Relaxed structures from a DFT study of Cu on Zr's site in HfZrO4 (P-1)

They can include metastable forms and reference structures, such as a clean host or a free molecule. Learned potentials proposed many of the starting structures, and made any amorphous part.

A periodic cell (CuHf12O48Zr11, charge +1), relaxed in DD-RSH-CAM with forces of up to 0.28 eV/Å left:
72
Lattice="-6.0065 5.1987 -5.2178 -6.0416 -5.2094 -5.2139 -3.3502 0.0228 10.493" pbc="T T T"
O -9.269 -0.089 -7.677
Hf -7.385 2.803 -6.285
Hf -7.256 -2.6 -6.222
Cu -10.37 0.378 -6.166
O -9.115 1.823 -5.98
O -10.975 -1.26 -5.288
O -6.276 -3.951 -5.11
O -6.23 1.251 -5.105
O -11.456 1.353 -4.932
O -8.159 -1.591 -4.622
O -8.091 3.526 -4.417
Hf -9.827 -2.776 -4.143
Hf -4.766 -2.739 -4.093
Hf -9.792 2.44 -4.091
Zr -6.917 -0.203 -3.69
Zr -12.032 -0.243 -3.644
O -8.593 0.922 -3.374
O -5.448 3.73 -2.781
O -10.458 -1.357 -2.697
O -5.325 -1.297 -2.7
O -5.8 -3.795 -2.558
O -5.792 1.289 -2.469
O -10.895 1.346 -2.408
O -7.68 -0.977 -1.889
O -12.765 -0.939 -1.771
O -2.495 -0.841 -1.795
O -7.684 4.303 -1.805
Zr -14.452 0.144 -1.454
Zr -9.301 0.235 -1.53
Zr -4.231 0.216 -1.511
Hf -6.447 -2.419 -1.078
Hf -6.423 2.842 -1.089
O -3.047 1.819 -0.88
O -8.15 -3.55 -0.712
O -8.113 1.688 -0.749
O -9.954 -1.306 -0.1
O -4.94 -1.246 -0.097
O -10.42 1.243 0.132
O -5.31 1.287 0.146
O -7.273 -1.677 0.801
O -7.225 3.513 0.812
O -12.293 -1.708 0.861
Hf -8.876 -2.899 1.117
Hf -8.888 2.409 1.113
Zr -10.926 -0.275 1.391
Zr -6.04 -0.217 1.537
Zr -0.863 -0.232 1.594
O -2.584 0.962 1.838
O -7.693 -4.303 1.93
O -12.724 0.768 1.856
O -7.763 0.874 1.884
O -4.494 -1.313 2.515
O -9.569 3.819 2.535
O -9.789 -1.402 2.652
O -10.008 -3.939 2.778
O -10.083 1.28 2.777
O -4.928 1.339 2.761
O -6.824 -0.95 3.447
Zr -3.354 0.219 3.705
Zr -8.46 0.251 3.766
Hf -5.606 -2.414 4.188
Hf -5.54 2.779 4.166
O -7.262 1.712 4.474
O -7.268 -3.584 4.618
O -4.053 -1.288 5.125
O -9.097 -1.306 5.207
O -9.108 3.938 5.15
O -4.438 1.262 5.38
O -6.301 -1.824 6.152
Hf -8.026 2.395 6.372
Zr -5.136 -0.234 6.8
O -6.835 0.873 7.065

A periodic cell (CuHf12O48Zr11, net moment 1 μB), relaxed in DD-RSH-CAM with forces of up to 0.14 eV/Å left:
72
Lattice="-6.0065 5.1987 -5.2178 -6.0416 -5.2094 -5.2139 -3.3502 0.0228 10.493" pbc="T T T"
O -8.577 -0.921 -7.076
Cu -10.242 0.01 -7.05
Hf -7.391 -2.381 -6.3
O -9.134 1.551 -6.044
O -10.948 -1.186 -5.367
O -6.267 -3.928 -5.059
O -6.257 1.274 -5.088
O -11.481 1.452 -4.874
O -8.12 3.475 -4.477
O -8.12 -1.711 -4.434
Hf -9.839 -2.778 -4.12
Hf -9.866 2.402 -4.029
Zr -12.032 -0.174 -3.706
Zr -6.929 -0.236 -3.673
O -8.622 0.904 -3.404
O -5.365 -1.377 -2.707
O -10.494 -1.323 -2.722
O -5.302 3.86 -2.749
O -5.784 1.347 -2.469
O -5.75 -3.94 -2.407
O -10.89 1.353 -2.376
O -7.678 4.284 -1.852
O -2.572 -0.978 -1.836
O -12.805 -0.889 -1.804
O -7.663 -0.907 -1.817
Zr -9.328 0.223 -1.467
Zr -4.24 0.224 -1.499
Zr -14.475 0.251 -1.465
Hf -6.425 2.876 -1.063
Hf -6.438 -2.436 -1.036
O -3.035 1.694 -0.77
O -8.171 -3.508 -0.731
O -8.142 1.715 -0.739
O -10.051 -1.262 -0.096
O -4.892 -1.248 -0.101
O -5.353 1.304 0.15
O -10.463 1.284 0.204
O -12.359 -1.701 0.815
O -7.272 -1.638 0.79
O -7.219 3.549 0.786
Hf -8.935 -2.806 1.128
Hf -8.898 2.406 1.122
Zr -6.049 -0.2 1.543
Zr -0.917 -0.217 1.532
Zr -11.149 -0.223 1.571
O -2.596 0.926 1.848
O -7.748 -4.266 1.898
O -12.871 0.873 1.876
O -7.716 0.935 1.89
O -9.604 -1.328 2.538
O -4.486 -1.324 2.527
O -9.58 3.879 2.542
O -10.067 -3.853 2.804
O -10.029 1.361 2.802
O -4.902 1.361 2.768
O -6.787 -0.896 3.429
Zr -3.34 0.249 3.729
Zr -8.472 0.229 3.762
Hf -5.574 2.845 4.15
Hf -5.591 -2.372 4.204
Hf -10.63 2.865 4.176
O -7.285 -3.491 4.525
O -7.275 1.715 4.492
O -4.027 -1.249 5.14
O -9.138 3.955 5.138
O -9.156 -1.253 5.165
O -4.456 1.286 5.388
O -6.344 -1.7 6.065
Hf -8.064 -2.811 6.399
Hf -8.008 2.388 6.362
Zr -5.14 -0.209 6.786
O -6.827 0.906 7.112

A periodic cell (CuHf12O48Zr11, charge -1, net moment 2 μB), relaxed in DD-RSH-CAM with forces of up to 0.18 eV/Å left:
72
Lattice="-6.0065 5.1987 -5.2178 -6.0416 -5.2094 -5.2139 -3.3502 0.0228 10.493" pbc="T T T"
O -8.553 -0.9 -7.076
Cu -10.139 0.154 -6.975
Hf -7.392 -2.377 -6.304
Hf -7.439 2.757 -6.306
O -9.153 1.641 -6.022
O -10.933 -1.205 -5.315
O -6.265 -3.935 -5.073
O -6.244 1.26 -5.081
O -11.528 1.415 -4.896
O -8.112 -1.713 -4.426
O -8.124 3.474 -4.449
Hf -9.839 -2.777 -4.115
Hf -9.839 2.333 -4.137
Zr -12.034 -0.183 -3.685
Zr -6.932 -0.229 -3.677
O -8.608 0.895 -3.351
O -10.49 -1.339 -2.694
O -5.357 -1.346 -2.726
O -5.29 3.885 -2.73
O -5.79 1.366 -2.467
O -5.75 -3.901 -2.445
O -10.9 1.325 -2.39
O -12.818 -0.907 -1.793
O -7.656 -0.917 -1.808
O -2.558 -0.904 -1.832
O -7.662 4.294 -1.84
Zr -14.509 0.213 -1.457
Zr -9.319 0.233 -1.463
Zr -4.24 0.237 -1.506
Hf -6.429 -2.441 -1.05
Hf -6.404 2.891 -1.055
O -3.044 1.72 -0.774
O -8.182 -3.508 -0.746
O -8.13 1.718 -0.73
O -10.043 -1.267 -0.082
O -4.921 -1.234 -0.115
O -10.46 1.282 0.197
O -5.349 1.303 0.154
O -12.357 -1.692 0.818
O -7.271 -1.653 0.795
O -7.224 3.549 0.793
Hf -8.925 -2.822 1.125
Hf -8.901 2.408 1.13
Zr -6.036 -0.221 1.54
Zr -0.887 -0.222 1.535
Zr -11.13 -0.234 1.572
O -2.588 0.915 1.841
O -7.766 -4.291 1.901
O -12.838 0.902 1.872
O -7.712 0.933 1.891
O -9.585 -1.341 2.533
O -4.488 -1.349 2.499
O -9.604 3.868 2.524
O -10.074 -3.85 2.803
O -10.029 1.336 2.797
O -4.903 1.355 2.766
O -6.787 -0.904 3.428
Zr -3.341 0.233 3.712
Zr -8.466 0.241 3.763
Hf -5.588 -2.387 4.178
Hf -5.569 2.84 4.162
O -7.289 -3.51 4.522
O -7.267 1.713 4.497
O -4.031 -1.258 5.117
O -9.165 3.933 5.147
O -9.154 -1.261 5.153
O -4.458 1.283 5.386
O -6.344 -1.702 6.056
Hf -8.068 -2.8 6.389
Hf -8.029 2.419 6.363
Zr -5.149 -0.208 6.785
O -6.839 0.922 7.101

A periodic cell (CuHf12O48Zr11, charge -2, net moment 1 μB), relaxed in DD-RSH-CAM:
72
Lattice="-6.0065 5.1987 -5.2178 -6.0416 -5.2094 -5.2139 -3.3502 0.0228 10.493" pbc="T T T"
O -8.503 -0.866 -6.982
Hf -7.367 -2.379 -6.303
Hf -7.357 2.821 -6.279
Cu -9.956 0.117 -6.161
O -9.02 1.769 -5.96
O -10.941 -1.336 -5.275
O -6.253 -3.955 -5.145
O -6.239 1.258 -5.071
O -11.346 1.254 -5.035
O -8.117 -1.73 -4.402
O -8.09 3.517 -4.408
Hf -9.834 -2.829 -4.1
Hf -9.773 2.395 -4.112
Zr -12.045 -0.222 -3.67
Zr -6.905 -0.248 -3.659
O -8.608 0.872 -3.367
O -5.473 3.721 -2.782
O -10.482 -1.345 -2.687
O -5.306 -1.337 -2.704
O -5.988 -3.77 -2.604
O -10.909 1.338 -2.425
O -5.797 1.276 -2.44
O -12.79 -0.876 -1.771
O -7.645 -0.925 -1.789
O -2.51 -0.875 -1.824
O -7.666 4.321 -1.77
Zr -14.504 0.241 -1.481
Zr -9.347 0.214 -1.468
Zr -4.229 0.206 -1.494
Hf -6.423 -2.462 -1.091
Hf -6.432 2.841 -1.086
O -8.152 1.708 -0.752
O -3.04 1.717 -0.775
O -8.189 -3.489 -0.748
O -10.043 -1.269 -0.082
O -4.9 -1.284 -0.098
O -5.346 1.247 0.157
O -10.466 1.287 0.171
O -7.218 -1.72 0.826
O -7.214 3.504 0.817
O -12.358 -1.735 0.855
Hf -8.942 -2.79 1.128
Hf -8.919 2.393 1.123
Zr -6.041 -0.233 1.543
Zr -11.269 -0.174 1.635
Zr -0.836 -0.189 1.574
O -12.85 0.94 1.727
O -7.749 -4.308 1.846
O -2.639 0.862 1.839
O -7.733 0.896 1.856
O -4.48 -1.34 2.516
O -9.577 3.886 2.51
O -9.57 -1.336 2.552
O -10.062 -3.836 2.762
O -10.021 1.377 2.797
O -4.923 1.362 2.772
O -6.769 -0.868 3.439
Zr -8.482 0.229 3.75
Zr -3.339 0.236 3.724
Hf -5.59 -2.381 4.178
Hf -5.569 2.834 4.183
O -7.322 -3.434 4.421
O -7.282 1.726 4.468
O -4.018 -1.256 5.125
O -9.11 3.956 5.131
O -9.163 -1.243 5.168
O -4.465 1.286 5.378
O -6.337 -1.678 6.041
Hf -8.062 -2.834 6.384
Hf -8.046 2.396 6.372
Zr -5.146 -0.206 6.776
O -6.84 0.911 7.105

A periodic cell (CuHf12O48Zr11, charge -1), relaxed in DD-RSH-CAM with forces of up to 0.21 eV/Å left:
72
Lattice="-6.0065 5.1987 -5.2178 -6.0416 -5.2094 -5.2139 -3.3502 0.0228 10.493" pbc="T T T"
O -8.591 -0.751 -6.855
Hf -7.382 -2.377 -6.278
Hf -7.323 2.822 -6.302
Cu -9.918 0.149 -5.993
O -9.026 1.692 -5.974
O -10.874 -1.292 -5.344
O -6.269 -3.936 -5.157
O -11.216 1.159 -5.095
O -6.24 1.268 -5.08
O -8.112 -1.741 -4.382
O -8.095 3.499 -4.441
Hf -9.818 -2.85 -4.092
Hf -9.759 2.417 -4.083
Zr -6.904 -0.237 -3.67
Zr -12.052 -0.245 -3.647
O -8.609 0.878 -3.37
O -5.483 3.716 -2.801
O -10.486 -1.354 -2.7
O -5.315 -1.329 -2.708
O -6.006 -3.765 -2.61
O -10.916 1.346 -2.441
O -5.797 1.27 -2.447
O -12.788 -0.883 -1.773
O -7.649 -0.922 -1.792
O -2.517 -0.906 -1.832
O -7.674 4.307 -1.787
Zr -9.355 0.214 -1.474
Zr -4.224 0.197 -1.499
Zr -14.503 0.251 -1.483
Hf -6.447 -2.44 -1.12
Hf -6.431 2.835 -1.118
O -8.156 1.711 -0.766
O -3.036 1.713 -0.778
O -8.182 -3.499 -0.741
O -10.037 -1.268 -0.084
O -4.904 -1.31 -0.098
O -10.474 1.281 0.172
O -5.338 1.258 0.152
O -7.21 -1.742 0.825
O -7.168 3.484 0.802
O -12.353 -1.722 0.878
Hf -8.954 -2.786 1.129
Hf -8.911 2.393 1.11
Zr -6.045 -0.233 1.54
Zr -0.836 -0.184 1.57
Zr -11.291 -0.132 1.637
O -7.73 -4.306 1.84
O -7.742 0.885 1.847
O -2.643 0.852 1.836
O -12.863 0.96 1.751
O -4.478 -1.338 2.518
O -9.569 3.882 2.51
O -9.669 -1.325 2.574
O -10.053 -3.831 2.766
O -10.021 1.384 2.786
O -4.922 1.354 2.777
O -6.788 -0.879 3.424
Zr -3.34 0.232 3.731
Zr -8.485 0.234 3.75
Hf -5.6 -2.377 4.178
Hf -5.563 2.828 4.192
O -7.321 -3.44 4.43
O -7.279 1.725 4.471
O -4.015 -1.26 5.127
O -9.119 3.961 5.115
O -9.169 -1.235 5.166
O -4.463 1.286 5.382
O -6.344 -1.667 6.031
Hf -8.069 -2.825 6.384
Hf -8.038 2.394 6.372
Zr -5.147 -0.209 6.776
O -6.835 0.912 7.114

A periodic cell (CuHf12O48Zr11, charge -1), relaxed in DD-RSH-CAM:
72
Lattice="-6.0065 5.1987 -5.2178 -6.0416 -5.2094 -5.2139 -3.3502 0.0228 10.493" pbc="T T T"
O -8.546 -0.903 -6.991
Hf -7.375 -2.387 -6.294
Cu -10.078 0.03 -6.303
O -8.964 1.664 -5.995
O -10.957 -1.359 -5.28
O -6.241 -3.95 -5.129
O -11.311 1.259 -5.057
O -6.255 1.285 -5.081
O -8.114 -1.75 -4.399
O -8.093 3.493 -4.444
Hf -9.836 -2.837 -4.102
Hf -9.823 2.431 -4.048
Zr -12.045 -0.225 -3.686
Zr -6.916 -0.244 -3.672
O -8.624 0.882 -3.435
O -5.462 3.735 -2.77
O -10.484 -1.333 -2.699
O -5.321 -1.345 -2.7
O -5.976 -3.793 -2.575
O -5.794 1.272 -2.451
O -10.906 1.356 -2.43
O -2.536 -0.964 -1.833
O -12.784 -0.872 -1.787
O -7.659 -0.908 -1.804
O -7.679 4.307 -1.782
Zr -9.362 0.2 -1.475
Zr -4.23 0.194 -1.491
Zr -14.471 0.272 -1.483
Hf -6.442 -2.453 -1.096
Hf -6.449 2.827 -1.092
O -8.169 1.706 -0.768
O -3.027 1.681 -0.762
O -8.192 -3.485 -0.744
O -10.045 -1.266 -0.091
O -4.872 -1.323 -0.103
O -5.352 1.226 0.147
O -10.477 1.288 0.175
O -12.369 -1.699 0.846
O -7.216 -1.709 0.813
O -7.219 3.506 0.808
Hf -8.948 -2.778 1.127
Hf -8.915 2.39 1.113
Zr -6.054 -0.222 1.547
Zr -11.27 -0.167 1.641
Zr -0.854 -0.188 1.58
O -2.639 0.857 1.847
O -7.729 -4.275 1.856
O -7.728 0.9 1.855
O -12.822 1.004 1.865
O -9.593 -1.314 2.548
O -4.481 -1.332 2.532
O -9.556 3.902 2.526
O -10.051 -3.833 2.772
O -10.002 1.399 2.799
O -4.924 1.366 2.773
O -6.778 -0.876 3.433
Zr -3.339 0.245 3.734
Zr -8.481 0.224 3.752
Hf -5.587 -2.371 4.2
Hf -5.576 2.838 4.178
Hf -10.57 2.913 4.19
O -7.291 -3.454 4.475
O -7.286 1.726 4.482
O -4.019 -1.25 5.142
O -9.08 3.976 5.138
O -9.17 -1.231 5.169
O -4.467 1.292 5.385
O -6.349 -1.651 6.035
Hf -8.063 -2.829 6.404
Hf -8.029 2.393 6.39
Zr -5.142 -0.204 6.779
O -6.821 0.918 7.131

A periodic cell (CuHf12O48Zr11, charge +3, net moment 2 μB), relaxed in DD-RSH-CAM with forces of up to 0.27 eV/Å left:
72
Lattice="-6.0065 5.1987 -5.2178 -6.0416 -5.2094 -5.2139 -3.3502 0.0228 10.493" pbc="T T T"
O -8.699 -0.85 -7.197
Cu -10.474 0.018 -6.835
Hf -7.345 -2.482 -6.295
Hf -7.312 2.815 -6.305
O -9.268 1.563 -6.017
O -11.012 -1.216 -5.227
O -6.245 -3.896 -5.129
O -6.286 1.265 -5.112
O -11.554 1.407 -4.872
O -8.141 -1.632 -4.533
O -8.13 3.499 -4.465
Hf -9.831 -2.757 -4.116
Hf -4.808 -2.662 -4.082
Hf -9.826 2.492 -4.003
Zr -6.975 -0.164 -3.701
Zr -12.075 -0.305 -3.574
O -8.647 0.951 -3.415
O -5.411 -1.266 -2.707
O -5.356 3.862 -2.725
O -10.493 -1.337 -2.648
O -5.655 -3.807 -2.468
O -5.8 1.365 -2.463
O -10.911 1.407 -2.411
O -7.723 -0.904 -1.862
O -2.589 -0.996 -1.826
O -7.67 4.308 -1.846
O -12.838 -0.986 -1.743
Zr -9.359 0.25 -1.495
Zr -4.247 0.232 -1.487
Zr -14.536 0.123 -1.448
Hf -6.512 -2.327 -1.1
Hf -6.451 2.859 -1.048
O -3.043 1.742 -0.796
O -8.14 -3.51 -0.693
O -8.139 1.712 -0.736
O -13.084 1.448 -0.464
O -10.028 -1.251 -0.066
O -4.909 -1.286 -0.098
O -10.435 1.289 0.151
O -5.34 1.291 0.167
O -7.233 -1.664 0.787
O -12.994 0.84 0.834
O -7.283 3.554 0.815
O -12.311 -1.766 0.953
Hf -8.902 2.393 1.125
Hf -8.892 -2.837 1.166
Zr -11.053 -0.231 1.433
Zr -0.907 -0.212 1.548
Zr -6.046 -0.185 1.561
O -7.747 0.913 1.916
O -2.546 0.99 1.87
O -7.668 -4.207 2.056
O -4.462 -1.273 2.55
O -9.651 -1.373 2.56
O -9.578 3.839 2.59
O -10.06 -3.927 2.804
O -10.145 1.294 2.787
O -4.906 1.353 2.787
O -6.828 -0.981 3.431
Zr -3.31 0.277 3.738
Zr -8.47 0.226 3.761
Hf -5.502 -2.311 4.207
Hf -5.556 2.764 4.218
O -7.273 1.678 4.539
O -9.137 -1.277 5.157
O -4.028 -1.242 5.161
O -9.166 3.922 5.172
O -4.427 1.287 5.411
O -6.358 -1.724 6.07
Hf -8.031 2.386 6.406
Zr -5.168 -0.209 6.812
O -6.845 0.883 7.133

A periodic cell (CuHf12O48Zr11, charge +2, net moment 3 μB), relaxed in DD-RSH-CAM with forces of up to 0.18 eV/Å left:
72
Lattice="-6.0065 5.1987 -5.2178 -6.0416 -5.2094 -5.2139 -3.3502 0.0228 10.493" pbc="T T T"
O -9.322 -0.066 -7.686
Cu -10.566 0.489 -6.313
Hf -7.382 2.774 -6.319
Hf -7.227 -2.609 -6.191
O -9.187 1.729 -5.978
O -10.944 -1.159 -5.33
O -6.241 1.248 -5.11
O -6.253 -3.945 -5.016
O -11.477 1.358 -4.95
O -8.14 -1.594 -4.607
O -8.122 3.492 -4.457
Hf -9.793 -2.773 -4.128
Hf -4.726 -2.716 -4.077
Hf -9.821 2.428 -4.067
Zr -6.923 -0.188 -3.692
Zr -6.912 4.901 -3.66
Zr -12.038 -0.258 -3.635
O -8.597 0.943 -3.365
O -5.45 3.74 -2.796
O -10.464 -1.36 -2.703
O -5.369 -1.307 -2.697
O -5.779 1.293 -2.464
O -5.632 -3.836 -2.392
O -10.911 1.351 -2.424
O -7.707 -0.957 -1.886
O -12.765 -0.956 -1.77
O -2.526 -0.902 -1.81
O -7.681 4.291 -1.82
Zr -9.315 0.25 -1.527
Zr -4.221 0.224 -1.507
Zr -14.431 0.135 -1.432
Hf -6.416 2.837 -1.09
Hf -6.495 -2.339 -1.04
O -3.015 1.792 -0.85
O -8.107 1.692 -0.751
O -8.144 -3.539 -0.697
O -9.954 -1.304 -0.098
O -4.948 -1.223 -0.083
O -10.419 1.244 0.129
O -5.293 1.33 0.154
O -7.271 -1.663 0.816
O -7.198 3.503 0.804
O -12.299 -1.709 0.864
Hf -8.875 -2.901 1.144
Hf -8.88 2.406 1.106
Zr -10.921 -0.291 1.393
Zr -6.026 -0.189 1.559
O -12.711 0.776 1.82
O -7.693 -4.312 1.938
O -7.757 0.884 1.894
O -2.548 0.978 1.858
O -4.481 -1.312 2.523
O -9.577 3.796 2.543
O -9.786 -1.421 2.658
O -9.997 -3.964 2.827
O -10.095 1.261 2.779
O -4.905 1.329 2.776
O -6.815 -0.941 3.443
Zr -3.338 0.223 3.73
Zr -8.455 0.246 3.772
Hf -5.602 -2.4 4.185
Hf -5.532 2.77 4.176
O -7.255 1.701 4.487
O -7.271 -3.567 4.61
O -4.042 -1.282 5.134
O -9.145 3.919 5.133
O -9.076 -1.306 5.211
O -4.428 1.265 5.407
O -6.295 -1.807 6.138
Hf -8.017 2.381 6.369
Zr -5.121 -0.233 6.81
O -6.823 0.876 7.087

A periodic cell (CuHf12O48Zr11, charge +3, net moment 4 μB), relaxed in HSE06 with forces of up to 0.20 eV/Å left:
72
Lattice="-6.0065 5.1987 -5.2178 -6.0416 -5.2094 -5.2139 -3.3502 0.0228 10.493" pbc="T T T"
O -8.704 -0.832 -7.189
Cu -10.422 0.074 -6.847
Hf -7.354 -2.47 -6.301
Hf -7.318 2.811 -6.299
O -9.254 1.573 -6.052
O -10.988 -1.22 -5.212
O -6.265 -3.897 -5.132
O -6.293 1.259 -5.119
O -11.553 1.381 -4.91
O -8.129 -1.654 -4.509
O -8.127 3.474 -4.445
Hf -9.839 -2.756 -4.116
Hf -4.809 -2.666 -4.088
Hf -9.844 2.468 -4.023
Zr -6.964 -0.17 -3.696
Zr -12.062 -0.285 -3.575
O -8.666 0.917 -3.44
O -5.395 -1.279 -2.694
O -5.315 3.892 -2.694
O -10.476 -1.339 -2.637
O -5.672 -3.829 -2.475
O -5.819 1.383 -2.474
O -10.93 1.4 -2.422
O -2.589 -0.983 -1.802
O -7.702 -0.886 -1.831
O -7.655 4.327 -1.827
O -12.823 -0.964 -1.72
Zr -9.357 0.247 -1.49
Zr -4.261 0.236 -1.487
Zr -14.543 0.118 -1.445
Hf -6.501 -2.345 -1.09
Hf -6.44 2.875 -1.04
O -8.15 1.737 -0.758
O -3.065 1.769 -0.826
O -8.162 -3.491 -0.71
O -10.017 -1.252 -0.055
O -4.9 -1.283 -0.09
O -10.446 1.293 0.145
O -5.354 1.289 0.158
O -7.213 -1.696 0.812
O -13.015 0.814 0.802
O -7.266 3.545 0.837
O -12.304 -1.777 0.981
Hf -8.899 2.395 1.123
Hf -8.91 -2.838 1.167
Zr -11.059 -0.22 1.444
Zr -6.036 -0.185 1.563
Zr -0.905 -0.211 1.55
O -2.561 0.97 1.847
O -7.758 0.892 1.895
O -7.689 -4.219 2.04
O -4.448 -1.282 2.55
O -9.643 -1.367 2.57
O -9.572 3.832 2.595
O -10.079 -3.923 2.799
O -10.155 1.301 2.778
O -4.924 1.356 2.78
O -6.818 -0.974 3.453
Zr -3.317 0.273 3.732
Zr -8.473 0.229 3.761
Hf -5.489 -2.312 4.204
Hf -5.552 2.771 4.215
O -7.283 1.701 4.526
O -7.088 -3.73 4.728
O -9.127 -1.271 5.162
O -4.015 -1.24 5.168
O -9.161 3.914 5.191
O -4.445 1.282 5.404
O -6.34 -1.754 6.096
Hf -8.035 2.392 6.409
Zr -5.167 -0.208 6.814
O -6.869 0.86 7.107

A periodic cell (CuHf12O48Zr11, charge +2, net moment 3 μB), relaxed in HSE06:
72
Lattice="-6.0065 5.1987 -5.2178 -6.0416 -5.2094 -5.2139 -3.3502 0.0228 10.493" pbc="T T T"
O -9.315 -0.07 -7.683
Cu -10.571 0.458 -6.316
Hf -7.364 2.784 -6.324
Hf -7.235 -2.598 -6.194
O -9.191 1.757 -5.998
O -10.94 -1.19 -5.3
O -6.252 1.254 -5.116
O -6.263 -3.946 -5.022
O -11.494 1.359 -4.947
O -8.139 -1.599 -4.592
O -8.113 3.469 -4.442
Hf -9.801 -2.77 -4.131
Hf -9.833 2.425 -4.063
Zr -6.917 -0.187 -3.69
Zr -6.906 4.9 -3.658
Zr -12.03 -0.261 -3.63
O -8.614 0.924 -3.389
O -5.434 3.74 -2.785
O -10.446 -1.364 -2.689
O -5.351 -1.317 -2.689
O -5.79 1.295 -2.469
O -5.661 -3.841 -2.414
O -10.926 1.352 -2.431
O -7.688 -0.937 -1.863
O -2.503 -0.871 -1.785
O -7.668 4.306 -1.799
O -12.746 -0.927 -1.738
Zr -9.319 0.245 -1.526
Zr -4.222 0.223 -1.505
Zr -14.438 0.145 -1.433
Hf -6.411 2.837 -1.083
Hf -6.488 -2.342 -1.035
O -3.039 1.83 -0.886
O -8.12 1.71 -0.771
O -8.154 -3.521 -0.716
O -9.935 -1.308 -0.091
O -4.934 -1.227 -0.073
O -10.432 1.245 0.12
O -5.304 1.319 0.148
O -7.256 -1.683 0.841
O -7.189 3.48 0.832
O -12.283 -1.728 0.886
Hf -8.878 -2.899 1.145
Hf -8.884 2.405 1.102
Zr -10.916 -0.285 1.397
Zr -6.022 -0.188 1.561
O -12.751 0.738 1.779
O -2.558 0.964 1.835
O -7.712 -4.336 1.915
O -7.781 0.857 1.871
O -4.467 -1.316 2.533
O -9.557 3.799 2.553
O -9.767 -1.413 2.665
O -10.014 -3.952 2.817
O -10.114 1.271 2.771
O -4.92 1.333 2.766
O -6.797 -0.92 3.47
Zr -3.339 0.225 3.726
Zr -8.459 0.247 3.774
Hf -5.592 -2.399 4.187
Hf -5.524 2.773 4.177
O -7.265 1.725 4.464
O -7.281 -3.542 4.586
O -4.029 -1.277 5.142
O -9.132 3.921 5.141
O -9.071 -1.292 5.214
O -4.438 1.266 5.4
O -6.274 -1.836 6.167
Hf -8.073 -2.695 6.408
Hf -8.015 2.384 6.368
Zr -5.114 -0.228 6.809
O -6.839 0.85 7.059

A periodic cell (CuHf12O48Zr11, charge +1), relaxed in HSE06 with forces of up to 0.29 eV/Å left:
72
Lattice="-6.0065 5.1987 -5.2178 -6.0416 -5.2094 -5.2139 -3.3502 0.0228 10.493" pbc="T T T"
O -9.279 -0.109 -7.649
Hf -7.378 2.804 -6.289
Hf -7.261 -2.589 -6.23
Cu -10.36 0.389 -6.152
O -9.132 1.844 -6.011
O -10.968 -1.254 -5.284
O -6.288 -3.956 -5.119
O -6.243 1.253 -5.111
O -11.459 1.345 -4.945
O -8.15 -1.604 -4.602
O -8.082 3.503 -4.403
Hf -9.828 -2.776 -4.144
Hf -4.765 -2.749 -4.09
Hf -9.794 2.439 -4.089
Zr -6.908 -0.202 -3.687
Zr -12.025 -0.246 -3.639
Zr -6.861 4.967 -3.624
O -8.605 0.907 -3.394
O -5.434 3.734 -2.773
O -10.443 -1.362 -2.689
O -5.309 -1.302 -2.694
O -5.826 -3.794 -2.563
O -5.801 1.292 -2.474
O -10.908 1.346 -2.42
O -7.666 -0.958 -1.866
O -2.475 -0.815 -1.772
O -7.671 4.32 -1.787
O -12.747 -0.914 -1.745
Zr -14.461 0.148 -1.456
Zr -9.306 0.233 -1.527
Zr -4.231 0.217 -1.509
Hf -6.444 -2.416 -1.082
Hf -6.42 2.845 -1.09
O -3.069 1.859 -0.917
O -8.126 1.707 -0.769
O -8.162 -3.529 -0.734
O -9.94 -1.306 -0.093
O -4.925 -1.245 -0.089
O -10.434 1.244 0.123
O -5.32 1.288 0.138
O -7.254 -1.697 0.824
O -7.208 3.489 0.838
O -12.28 -1.729 0.886
Hf -8.879 -2.895 1.116
Hf -8.892 2.408 1.111
Zr -10.928 -0.269 1.402
Zr -6.034 -0.216 1.539
O -12.766 0.721 1.837
O -2.598 0.942 1.81
O -7.707 -4.324 1.906
O -7.784 0.847 1.862
O -4.479 -1.317 2.523
O -9.555 3.817 2.544
O -9.765 -1.395 2.657
O -10.023 -3.929 2.765
O -10.1 1.287 2.773
O -4.943 1.341 2.752
O -6.806 -0.931 3.471
Zr -3.355 0.22 3.703
Zr -8.462 0.25 3.769
Hf -5.601 -2.415 4.19
Hf -5.534 2.78 4.168
O -7.272 1.734 4.452
O -7.277 -3.567 4.6
O -4.042 -1.286 5.133
O -9.089 -1.299 5.21
O -9.098 3.939 5.157
O -4.448 1.259 5.371
O -6.284 -1.853 6.181
Hf -8.026 2.397 6.372
Zr -5.132 -0.233 6.797
O -6.85 0.848 7.041
